* BaGa2B2O7 (space group Cmcm): GW (G0W0 from r2SCAN) calculated widest gap near the Fermi level 6.732 eV, calculated gap between filled and empty levels 6.732 eV
* half-Heusler LiGaSi, (110) surface plane, 4.1 Å thin film: PET-OMat-S+D3(BJ) (machine-learned potential) surface energy 1.02 J/m²
* Ta2AlC MAX phase, (11-20) surface plane, 7.7 Å thin film: DFT-r2SCAN surface energy 2.99 J/m²
* Au6In2Sn (space group C2/m), (010) surface, 8.0 Å film: vdW-DF3-opt1 work function 4.81 eV
* Al7PAs6 (space group Cm, No. 8), Si_P, site fraction 1/5: DFT-r2SCAN calculated widest gap near the Fermi level 1.666 eV, calculated gap between filled and empty levels 0.000 eV
* molybdenum diphosphide (MoP2) (space group Cmc21, No. 36), Sb_Mo, site fraction 1/12: r2SCAN+rVV10 substitution energy 5.27 eV
* IrCo2Pt (space group R-3m, No. 166), (11-20) surface plane, 6.6 Å thin film: DFT-PBEsol surface energy 2.67 J/m²
* HfNiP (space group P63/mmc, No. 194): PET-OMat-S (machine-learned potential) volume 14.5 Å³ per atom
* LiScPb2O6 (space group R3, No. 146): HLE17 calculated widest gap near the Fermi level 1.496 eV, calculated gap between filled and empty levels 1.496 eV
* HfNbO4 (space group P-421m, No. 113), Vac_Nb⁰, 24 atoms/cell: WC (remark: doubtful: a missing or small moment may come from starting with too little spin, or none) density of states within about 0.4 eV of the Fermi level 0.361 states/eV per atom
* Mn7InN2 (space group P4/mmm), neutral Mn vacancy (site 3 of 4), 40-atom cell: DFT-r2SCAN mean outward shift of the defect site's first shell of neighbours 0.026 Å, largest shift of a host atom 0.066 Å
* Ga4AlP3As2 (space group Cm, No. 8), Al_As⁰ (next to 2 Al and 2 Ga), 30 atoms/cell: PBEsol+D3(BJ) (remark: doubtful) net spin moment of the cell 0.482 μB, largest spin moment on one atom 0.045 μB
* Fe3B4 (space group Immm), Ga substituting for B (9-fold site), 1 in 20: PET-OMat-S (machine-learned potential) substitution energy 2.50 eV
* SrRh2O6 (space group P-31m, No. 162): PBEsol+DMFT largest lasting moment of a d shell in the paramagnet 0.297 μB, largest instantaneous moment of a d shell 1.503 μB
* Mg2Ga2Al3 (space group C2/m, No. 12), (110) surface plane, 11.2 Å thin film: DFT-HSE06 (remark: doubtful) density of states within about 0.2 eV of the Fermi level 0.263 states/eV per atom
* Zn2Hg3S2Te3 (space group Cm, No. 8): DFT-r2SCAN volume 28.8 Å³ per atom
* Rb2RuI6 (space group Fm-3m): DFT-PBEsol (remark: without LO-TO splitting) highest zone-center phonon frequency 193 cm⁻¹
* SrRh2Ga2 (space group Fddd, No. 70), (010) surface plane, 7.8 Å thin film: DFT-PBEsol surface energy 1.43 J/m²
* YGe (space group C2/c), neutral C interstitial, 32-atom cell: r2SCAN+SOC density of states within about 0.4 eV of the Fermi level 0.515 states/eV per atom
* Ti4Zr2C5 (space group R-3m): r2SCAN+D3(BJ)-ATM density of states within about 0.4 eV of the Fermi level 0.463 states/eV per atom
* BaCaMg (space group C2/m, No. 12): DFT-PBEsol density of states within about 0.4 eV of the Fermi level 1.240 states/eV per atom
* Sn3PtS3Se5 (space group P3m1, No. 156), Bi_Pt, site fraction 1/4: r2SCAN+rVV10 lattice constant a 3.755 Å, lattice constant c 23.95 Å, mean distance from the doped site to its 6 nearest neighbours 2.763 Å, change in volume per atom 2.226 %
* Pt2SSe3, Vac_Pt⁰ (next to 2 S and 4 Se) in a sheet, 24 atoms/cell: DFT-HSE06 height between the outermost atoms 3.299 Å, mean outward shift of the defect site's first shell of neighbours -0.112 Å, largest shift of a host atom 0.684 Å
* BaSiSe3 (space group C2/m, No. 12), (001) surface plane, 21.3 Å thin film: rev-vdW-DF2 electron affinity 2.88 eV